r2SCAN+rVV10 gives a free-standing (111) film of 8 cation layers cut from monoclinic (P21/c) HfO2 (with 4 × (O replaced by 2 F) on each face per 49 Å² cell) (remark: not checked against measurements) an average surface M–O_3c bond length of 2.05 Å, an avg. Bader charge of surface O (CN = 3) of -1.27 e, an average surface M–O_4c bond length of 2.21 Å and an avg. Bader charge of surface O (CN = 4) of -1.35 e.
HSE06 on r2SCAN geometries predicts that an In atom (bonded to 6 O; 3.05 Å from the defect) at interstitial H (charge -1; as H on metal; nearest metals In at 1.8 Å, Zn at 2.1 Å, In at 2.6 Å, Zn at 2.8 Å and In at 3.0 Å) in amorphous In-Ga-Zn oxide (In:Ga:Zn = 4:1:1) (remark: such values missed their lab check, which had only other elements; a learned potential made the glass; usually not the lowest form at this charge) has a C_Q (e²qQ/h) of ¹¹⁵In of -172 MHz.
rev-vdW-DF2 gives cyclo[C(CHC)CH(O)CHCHCHCH]* + O* → cyclo[C(CHC)CH(O)CCHCHCH]* + OH* on Ru(10-15) (remark: this method missed its lab check) an activation energy E_a (reference: reactants adsorbed separately) of 1.93 eV.
r2SCAN+rVV10 predicts that BI3 adsorbed on α-cristobalite SiO2(101) with 4.9 single silanols per nm² (coverage 0.61 per nm², intact) (remark: this method missed its lab check) has an adsorption energy, defined as E(adsorbate/surface) − E(surface) − E(free adsorbate) of -0.99 eV.
r2SCAN gives an O atom (bonded to 3 In and 1 Ga; 3.91 Å from the defect) at an O vacancy (charge +2; the missing O was bonded to 2 In and 1 Ga; nearest metals Ga at 2.1 Å, In at 2.5 Å, In at 2.5 Å, Ga at 2.6 Å and Ga at 3.3 Å) in amorphous InGaZnO4 (a-InGaZnO4) (remark: not checked against measurements; a learned potential made the glass; without the cell's charged background, about 0.2 eV higher per unit of positive charge; with the core hole its sign may differ) a ΔE_B(O 1s, initial state) with respect to the pristine-film O average of -0.07 eV and an initial-state ΔBE(O 1s) vs. the same atom without the defect of -0.04 eV.
rev-vdW-DF2 on r2SCAN+rVV10 geometries gives one O2 molecule on free-standing nanoporous graphene (one C6 ring removed, 6 pore-edge C atoms replaced by O) (in its physisorption well on the way in) a M_tot (spin) of 2 Bohr magnetons.
HSE06 gives Cl incorporated on the C sublattice (ClC) in 3C-silicon carbide (space group F-43m) (charge-state-specific ground-state geometry) (remark: not checked against measurements) a (+3/+2) charge transition level above the VBM at -1.5% hydrostatic volume change of 1.496 eV, a (+3/+2) charge transition level above the VBM at +1.5% hydrostatic volume change of 1.491 eV, a CTL (+3/+2) referenced to the valence band edge, -2% in-plane biaxial strain on (001) of 1.402 eV, a CTL (+3/+2) referenced to the valence band edge, +2% in-plane biaxial strain on (001) of 1.327 eV, a Fermi level above E_V at which the stable charge state changes between +3 and +2, at -1% strain under uniaxial stress along [110] of 1.423 eV and a Fermi level above E_V at which the stable charge state changes between +3 and +2, at +1% strain under uniaxial stress along [110] of 1.449 eV.
r2SCAN+rVV10 predicts that a Si dangling bond (backed by three Si) near the interface of Al2O3 on Si(001) (0.5 Å into the Si from interface 2, the lower (001) face of Si against Al2O3, total charge 0, reaction: Si• + H2O → Si-OH + H) (remark: one path at one site in one model; the released atom ends up bonded, not free; not checked against measurements) has an E_TS relative to neutral DB + H2O(g) of 0.43 eV.
transition-state theory on optB88-vdW//r2SCAN+rVV10 predicts that the reaction O-H* + Mo(MeCp)(CO)2(NO) → O-Mo(CO)2(NO)* + MeCpH (Mo(MeCp)(CO)2(NO) = dicarbonyl(methylcyclopentadienyl)(nitrosyl)molybdenum) at a full inhibitor layer of (dimethylamino)trimethylsilane (bound by SiMe3(NMe2) + H* → SiC3H9* + C2H7N; 2.7 per nm²) on amorphous Al2O3 film surface with an areal OH density of 7.2/nm² (supercell area 1.11 nm², p_gas = 10 Pa) (remark: not checked against measurements; from a constrained structure, not a true saddle; one patch of a glass that a learned potential made; the slab has a lower form; with estimated vibrations) has an Arrhenius activation energy of the reaction from the adsorbed state at 250 °C of 2.34 eV, a log10 of the rate constant from the adsorbed state in s⁻¹ at 250 °C of -10.8, a log k_b (base 10, backward reaction, s⁻¹) at 250 °C of 12.5 and a log10 γ (γ = reaction probability per collision) at 250 °C of -20.7.
r2SCAN ΔSCF on HSE06 geometries gives an O atom (bonded to 3 Al at 1.75 to 1.97 Å; 2.4 Å from the defect's centre; 2.4 Å into the amorphous Al2O3 from the interface) at interstitial H (charge -1; 2.3 Å into the amorphous Al2O3 from the interface) in a stack of orthorhombic Hf0.5Zr0.5O2(100) on amorphous Al2O3 (remark: atoms' shifts narrowly missed their lab check; one small model of the interface; the alloy is an ordered stand-in; includes a wider rearrangement of the stack; atoms move off their sites; includes this model's interface dipole) a core-level O 1s binding-energy shift (relative to the mean line inside the orthorhombic Hf0.5Zr0.5O2 without the defect) of -0.51 eV.
r2SCAN gives the 21 Ga atoms in amorphous mixed oxide of indium, gallium and zinc in the atomic proportions 1:3:6 (sample 3, generated by quenching, no defect introduced) (remark: such values missed their lab check; a learned potential made the glass) a mean absolute ⁷¹Ga quadrupolar coupling constant C_Q over all sites of 14.4 MHz and a mean absolute ⁷¹Ga quadrupolar coupling constant C_Q over the 19 sites coordinated by 4 O atoms of 15.2 MHz.
PBEsol ΔSCF on HSE06 geometries gives the mean line of the regular In atoms inside the In0.5Ga0.5As in a stack of Al2O3 on As-terminated In0.5Ga0.5As(001) (remark: one small model of the interface; the alloy is an ordered stand-in) an E_B(In 3d, solid, from In0.5Ga0.5As VBM) − E_B(In 3d, InCl3 gas, from E_vac) of -9.01 eV.
harmonic transition-state theory on optB88-vdW//rev-vdW-DF2 predicts that the formation of Al(N(CH3)2)2I* and Cu* from Al(N(CH3)2)2* and CuI* on the Al-terminated (001) facet of θ-phase CuAl2 (remark: the same calculation in rev-vdW-DF2 missed its lab check on barriers; the surface itself rearranges) has a log10(k_rev/s⁻¹) at 300 °C, per site at unit coverages of 7.4.
harmonic transition-state theory on RPBE//rev-vdW-DF2 predicts that the reaction Ta(CH3C(CH2)(CH3)N)(N(CH3)2)3* → Ta(N(CH3)2)3* + CH3C(CH2)(CH3)N* on Al-terminated Al3Ta(110) has a log10(k_f/s⁻¹) at 200 °C of -8.9, a log10(k_f/s⁻¹) at 300 °C of -5.0, a log10(k_f/s⁻¹) at 400 °C of -2.3 and a log10(k_rev/s⁻¹) at 300 °C, per site at unit coverages of -2.6.
transition-state theory on r2SCAN+rVV10 gives the reaction SiMe3(NMe2) → C5H14NSi* + H* (by C-H scission, with the H going to the surface's N; SiMe3(NMe2) = (dimethylamino)trimethylsilane) on clean TiN(100) (supercell area 1.16 nm², p_gas = 10 Pa) (remark: this method missed its lab check on sticking probabilities; the product can fall back, so it assumes a further step that takes 1 s; with estimated vibrations) a common logarithm of the net per-site reaction rate in s⁻¹ at 150 °C, competition from other reactions ignored of -12.9, a common logarithm of the net per-site reaction rate in s⁻¹ at 250 °C, competition from other reactions ignored of -13.5, a common logarithm of the net per-site reaction rate in s⁻¹ at 350 °C, competition from other reactions ignored of -14.0 and a common logarithm of the net per-site reaction rate in s⁻¹ at 450 °C, competition from other reactions ignored of -14.2.
r2SCAN predicts that an O atom (bonded to 4 In; 3.29 Å from the defect) at interstitial H (charge -1; as a hydroxyl; nearest metals In at 2.7 Å, In at 2.8 Å, In at 2.9 Å, In at 3.0 Å and In at 3.1 Å) in amorphous In2O3 (a-In2O3) (remark: not checked against measurements; a learned potential made the glass; it may ionize in a larger cell; metals trap two of the electrons, and in HSE06 such forms are almost never as stable as charge +1; without the cell's charged background, about 0.2 eV higher per unit of positive charge; with the core hole its sign may differ) has a ΔE_B(O 1s, initial state) with respect to the pristine-film O average of 0.59 eV and an initial-state ΔBE(O 1s) vs. the same atom without the defect of -0.12 eV.
r2SCAN + T-matrix and Boltzmann transport predicts that Te on As's site in zinc-blende GaAs (space group F-43m) (charge +1, no free-carrier scattering, 1e20 defects/cm³) (remark: this method missed its lab check on dopants that give free carriers; the defect's scattering is probably a little low) has a LTC at 300 K with the defect modelled solely by changes in interatomic force constants of 37.4 W/m·K.
r2SCAN+rVV10 predicts that the reaction O-H* + GeH4 → O-GeH3* + H2 on a-Si2N2O surface with 1.7 NH2 nm⁻², 3.4 OH nm⁻² and 3.4 NH nm⁻² (simulation cell cross-section 1.18 nm²) (remark: its edge-sharing tetrahedra may be unusually reactive; one patch of a glass that a learned potential made; the slab has a lower form) has a length of the new Ge-O bond in the product of 1.79 Å.
a collision-limit estimate on r2SCAN-D4//PBE0-D3(BJ) predicts that the gas-phase reaction YCp2(tBu) → YCp2 + tBu (remark: not checked against measurements) has an upper limit of log10 k∞ (k∞ in s⁻¹) at 200 °C of -3.2, an upper limit of log10 k∞ (k∞ in s⁻¹) at 300 °C of 0.9 and an upper limit of log10 k∞ (k∞ in s⁻¹) at 400 °C of 3.8.
r2SCAN gives a Zn atom (bonded to 4 O; 3.96 Å from the defect) at interstitial H (charge -1; as H on metal; nearest metals Zn at 1.6 Å, Zn at 1.7 Å, In at 2.6 Å, In at 2.7 Å and In at 3.5 Å) in amorphous mixed oxide of indium, gallium and zinc in the atomic proportions 3:1:1 (remark: not checked against measurements; a learned potential made the glass; usually not the lowest form at this charge; includes a lasting rearrangement of the glass; without the cell's charged background, about 0.2 eV higher per unit of positive charge; with the core hole its sign may differ) a ΔE_B(Zn 1s, initial state) with respect to the pristine-film Zn average of -0.07 eV and an initial-state ΔBE(Zn 1s) vs. the same atom without the defect of -0.23 eV.
HSE06 on r2SCAN geometries predicts that an In atom (neighbours O at 2.05, 2.05 and 2.13 Å; nearest metal Zn at 3.32 Å; 1.98 Å from the defect) with the most spin in its sphere at an O vacancy (charge +1; the missing O was bonded to 2 In and 2 Zn; nearest metals In at 2.0 Å, Zn at 2.1 Å, In at 2.2 Å, Zn at 2.6 Å and Ga at 3.6 Å) in amorphous mixed oxide of indium, gallium and zinc in the atomic proportions 5:1:6 (remark: not checked against measurements; a learned potential made the glass; this method's Ga and In couplings were 30 to 70% too small in two measured radicals; the isotropic part lacks core polarization; this form is never the stable one in HSE06) has a ¹¹⁵In Fermi contact hyperfine coupling of 4165 MHz, a weakest principal hyperfine coupling to the indium-115 nucleus of 4050 MHz, a ¹¹⁵In HFCC (intermediate-magnitude principal component) of 4053 MHz and a ¹¹⁵In hyperfine interaction along the principal axis of strongest coupling of 4393 MHz.
r2SCAN predicts that an In atom (neighbours O at 2.05, 2.08 and 2.20 Å; nearest metal Zn at 3.00 Å; 1.89 Å from the defect) with the most spin in its sphere at an O vacancy (charge +1; the missing O was bonded to 2 In and 2 Zn; nearest metals In at 1.9 Å, Zn at 2.1 Å, In at 2.4 Å, Zn at 2.5 Å and Zn at 3.5 Å) in amorphous In-Ga-Zn oxide (In:Ga:Zn = 2:1:3) (remark: not checked against measurements; a learned potential made the glass; this method's Ga and In couplings were 30 to 70% too small in two measured radicals; the isotropic part lacks core polarization; this form is never the stable one in HSE06) has a ¹¹⁵In Fermi contact hyperfine coupling of 3035 MHz, a weakest principal hyperfine coupling to the indium-115 nucleus of 2945 MHz, a ¹¹⁵In HFCC (intermediate-magnitude principal component) of 2948 MHz and a ¹¹⁵In hyperfine interaction along the principal axis of strongest coupling of 3214 MHz.
r2SCAN predicts that Si (silicon) (space group Fd-3m) ([210] tensile deformation with full transverse and shear relaxation) (remark: this method missed its lab check) has an ideal tensile strength σ_ideal at the first Cauchy stress maximum of 21.9 GPa and a normalised ideal strength σ_id/E of 0.138.
LDA predicts that Sr-substituted polar orthorhombic ZrO2 with Sr on 3.12% of cation sites and 1.56% of the O sites vacant to compensate it ((111) film, +1% biaxial strain, Zr31SrO63 SQS cell, homogeneous polarization switching via the tetragonal phase) (remark: not checked against measurements) has an energy barrier to polarisation reversal, ΔE_b of 26.4 meV per formula unit, a ΔE between final and initial polarization states, E_final − E_initial, with dopants kept on their original sites of 18.7 meV per formula unit and a spontaneous polarization P_s (half the switched charge along c) of 48.1 μC cm⁻².
HISS gives O vacancy with added F near the amorphous Al2O3/amorphous SiO2 interface (0.6 Å into the a-Al2O3 from interface 1) (remark: one site in one model; includes a wider rearrangement of the stack; not checked against measurements) a binding energy E_b referenced to an isolated F atom, positive for a bound state, for the Fermi level at the conduction band minimum of amorphous Al2O3 of 6.13 eV.
r2SCAN+rVV10 gives a free-standing (10-11) film of 4 cation layers cut from hexagonal (P-3m1) La2O3 (bare slab, Miller indices for a 3.9 × 3.9 × 6.1 Å cell) (remark: not checked against measurements) a distance between cation planes 1 and 2, counting inward from the surface (average of top and bottom faces) of 2.987 Å and a distance between cation planes 2 and 3, counting inward from the surface (average of top and bottom faces) of 2.904 Å.
optB88-vdW//rev-vdW-DF2 gives the reaction WOCl4(g) + 5 SiH2I2(g) → WSi2(s) + 2 SiCl2(g) + SiO(g) + 10 HI(g) (remark: this method missed its lab check, putting depositions too far uphill) a ZPE-uncorrected reaction energy (electronic energies only) of 8.34 eV, a reaction free energy at 200 °C with each gas at 1 bar of 3.44 eV, a reaction free energy at 300 °C with each gas at 1 bar of 2.54 eV and a reaction free energy at 400 °C with each gas at 1 bar of 1.64 eV.
rev-vdW-DF2 on r2SCAN+rVV10 geometries predicts that single Re atom on a pristine 2D GaS sheet, one monolayer thick and freestanding (remark: the same calculation in r2SCAN+rVV10 missed its lab check; may not be converged; a second code binds it more weakly; the highest hop lies on one face, not in the crossing) has an energy of the transition state for crossing the sheet, with the free atom as zero of -0.18 eV.
HSE06 gives Cl_S point defect in suspended monolayer 2H-WS2 (remark: a lower bound, as the guest's own compounds aren't counted; not checked against measurements) an E_f (q = 0, W-rich, μ_Cl from Cl2 gas) of 0.45 eV and an E_f (q = 0, S-rich, μ_Cl from Cl2 gas) of 1.82 eV.
harmonic transition-state theory on rev-vdW-DF2 gives the reaction MoCp(CO)2(NO)* → MoCp(CO)(NO)* + CO* on Mo(111) (remark: this method missed its lab check on barriers; it probably has a faster way to split) a log10(k_f/s⁻¹) at 200 °C of 11.9, a log10(k_f/s⁻¹) at 300 °C of 12.2, a log10(k_f/s⁻¹) at 400 °C of 12.3, a log10(k_rev/s⁻¹) at 300 °C, per site at unit coverages of 9.4 and a log10 of the reactive sticking coefficient at 300 °C of 0.0.
LDA gives wurtzite GaN alloyed with Sc at 41.7% of the cation sites ((0001)-oriented film at +2% biaxial strain, single Ga28Sc20N48 special quasirandom structure) (remark: not checked against measurements) a unit-cell dimension a of 3.369 Å and a c of 4.967 Å.
LAK on r2SCAN geometries gives a Zn atom (bonded to 4 O; 2.99 Å from the defect) at an O vacancy (charge +2; the missing O was bonded to 1 Ga and 2 Zn; nearest metals Zn at 2.4 Å, Ga at 2.5 Å, Zn at 2.7 Å, Zn at 3.0 Å and Zn at 3.4 Å) in amorphous In-Ga-Zn oxide (In:Ga:Zn = 5:1:3) (remark: such values missed their lab check; a learned potential made the glass; includes a lasting rearrangement of the glass) a ⁶⁷Zn quadrupolar coupling constant C_Q of 24.1 MHz.